DFT results

With DFT (r2SCAN), we obtain for the hexagonal-diamond germanium(11-20) surface (H-capped slab of thickness 4.0 Å) (remark: doubtful: it includes the strain energy of another functional's geometry) an excess energy per unit surface area vs. the bulk and free H2 molecules of 0.345 J/m².

With DFT (PBEsol), we obtain for the diamond cubic elemental silicon(111) surface (H-capped slab of thickness 6.3 Å) an excess energy per unit surface area vs. the bulk and free H2 molecules of 0.142 J/m².

Calculations on the (111) face of cubic diamond (carbon) (H-capped slab of thickness 16.4 Å) with rev-vdW-DF2 yield an excess energy per unit surface area vs. the bulk and free H2 molecules of -0.549 J/m².

Calculations on the ordered Ge0.75Si0.25(11-20) surface [P3m1] (H-capped slab of thickness 6.0 Å) with DFT (r2SCAN) (remark: doubtful: it includes the strain energy of another functional's geometry) yield an excess energy per unit surface area vs. the bulk and free H2 molecules of 0.294 J/m².

With DFT (PBEsol), we obtain for the ordered Si0.5Sn0.5(100) surface [Imm2] (H-capped slab of thickness 8.4 Å) an excess energy per unit surface area vs. the bulk and free H2 molecules of 0.218 J/m².

Calculations on the (10-10) surface of SnGe [P63mc] (11.1 Å film, hydrogen-capped) with DFT (LDA) yield an excess energy per unit surface area vs. the bulk and free H2 molecules of 0.334 J/m².

Calculations on the Si3GeSn2(010) surface [Imm2] (H-capped slab of thickness 8.3 Å) with DFT (r2SCAN) (remark: doubtful: it includes the strain energy of another functional's geometry) yield an excess energy per unit surface area vs. the bulk and free H2 molecules of 0.263 J/m².

Calculations on the (10-10) surface of 2H-SiC [P63mc] (13.3 Å film, hydrogen-capped) with DFT (PBEsol) yield an excess energy per unit surface area vs. the bulk and free H2 molecules of 0.010 J/m².

Calculations on the (010) surface of SnGe2 [Imm2] (12.8 Å film, hydrogen-capped) with DFT (PBE) yield an excess energy per unit surface area vs. the bulk and free H2 molecules of 0.440 J/m².

Calculations on the (010) surface of SnGe5 [Imm2] (18.5 Å film, hydrogen-capped) with WC (remark: doubtful: it includes the strain energy of another functional's geometry) yield an excess energy per unit surface area vs. the bulk and free H2 molecules of 0.274 J/m².

Calculations on the ordered Sn0.25Si0.75(10-10) surface [P-3m1] (H-capped slab of thickness 10.5 Å) with revTPSS (remark: doubtful: it includes the strain energy of another functional's geometry) yield an excess energy per unit surface area vs. the bulk and free H2 molecules of 0.062 J/m².

Calculations on the Ge2Si(11-20) surface [P3m1] (H-capped slab of thickness 7.9 Å) with DFT (LDA) (remark: doubtful: it includes the strain energy of another functional's geometry) yield an excess energy per unit surface area vs. the bulk and free H2 molecules of 0.185 J/m².

With AM05, we obtain for the (001) surface of α-Sn [Fd-3m] (11.6 Å film, hydrogen-capped) an excess energy per unit surface area vs. the bulk and free H2 molecules of 0.507 J/m².

Calculations on the zinc-blende Si0.5Ge0.5(110) surface (H-capped slab of thickness 11.9 Å) with DFT (r2SCAN) (remark: doubtful: it includes the strain energy of another functional's geometry) yield an excess energy per unit surface area vs. the bulk and free H2 molecules of 0.231 J/m².

With optB86b-vdW, we obtain for the (11-20) surface of SnGeSi [P3m1] (8.3 Å film, hydrogen-capped) (remark: doubtful: it includes the strain energy of another functional's geometry) an excess energy per unit surface area vs. the bulk and free H2 molecules of 0.415 J/m².

With DFT (LDA), we obtain for the ordered Sn0.75Ge0.25(11-20) surface [P3m1] (H-capped slab of thickness 6.8 Å) (remark: doubtful: it includes the strain energy of another functional's geometry) an excess energy per unit surface area vs. the bulk and free H2 molecules of 0.366 J/m².

Calculations on the (100) surface of SnSi2Ge3 [I-4m2] (8.1 Å film, hydrogen-capped) with MACE-MPA-0 (machine-learned potential) yield an excess energy per unit surface area vs. the bulk and free H2 molecules of 0.194 J/m².

Calculations on the ordered Sn0.5Ge0.25Si0.25(11-20) surface [R3m] (H-capped slab of thickness 4.3 Å) with DFT (PBEsol) yield an excess energy per unit surface area vs. the bulk and free H2 molecules of 0.350 J/m².

Calculations on the ordered Sn0.25Si0.25Ge0.5(11-20) surface [R3m] (H-capped slab of thickness 6.3 Å) with DFT (PBE) yield an excess energy per unit surface area vs. the bulk and free H2 molecules of 0.246 J/m².

Calculations on the GeSi2(001) surface [C2/c] (H-capped slab of thickness 9.7 Å) with AM05 (remark: doubtful: it includes the strain energy of another functional's geometry) yield an excess energy per unit surface area vs. the bulk and free H2 molecules of 0.111 J/m².

Calculations on the (010) surface of Sn3GeSi2 [Imm2] (8.6 Å film, hydrogen-capped) with PET-OMAD-S (machine-learned potential) yield an excess energy per unit surface area vs. the bulk and free H2 molecules of 0.343 J/m².

Calculations on the SnSi5(11-20) surface [P3m1] (H-capped slab of thickness 7.9 Å) with DFT (PBEsol) yield an excess energy per unit surface area vs. the bulk and free H2 molecules of 0.107 J/m².

With DFT (LDA), we obtain for the (001) surface of Ge4Si [C2/m] (5.5 Å film, hydrogen-capped) (remark: doubtful: it includes the strain energy of another functional's geometry) an excess energy per unit surface area vs. the bulk and free H2 molecules of 0.194 J/m².

Calculations on the (100) surface of GeSi5 [I-4m2] (5.8 Å film, hydrogen-capped) with WC (remark: doubtful: it includes the strain energy of another functional's geometry) yield an excess energy per unit surface area vs. the bulk and free H2 molecules of 0.194 J/m².

Calculations on the SnGeSi4(010) surface [Cm] (H-capped slab of thickness 4.0 Å) with PET-OMAD-S (machine-learned potential) yield an excess energy per unit surface area vs. the bulk and free H2 molecules of 0.194 J/m².

With r2SCAN+rVV10, we obtain for the ordered Sn0.25Ge0.75(11-20) surface [R3m] (H-capped slab of thickness 6.3 Å) (remark: doubtful: it includes the strain energy of another functional's geometry) an excess energy per unit surface area vs. the bulk and free H2 molecules of 0.438 J/m².